First-principles data

Within GFN1-xTB (tight binding), a neutral Si vacancy (site 1 of 2) in Ge2Si (Pmn21) (24-atom cell) is found to have a theoretical highest occupied to lowest unoccupied eigenvalue gap of 0.000 eV. Within DFT-PBE, the point defect Cd_i (q = 0) in Cd1 O2 Zn1 (P3m1) (36-atom supercell) is found to have a theoretical highest occupied to lowest unoccupied eigenvalue gap of 0.000 eV. P substituting for Se (3-fold site) in Bi2Sb2Se3Te3 (P-1) (1 in 9) was studied in DFT-PBEsol, where its theoretical highest occupied to lowest unoccupied eigenvalue gap equals 0.000 eV. The point defect V_Lu (q = 0) in C1 La1 Lu1 O1 (R3m) (28-atom supercell) was studied in PBE+D3, where its theoretical highest occupied to lowest unoccupied eigenvalue gap equals 0.000 eV.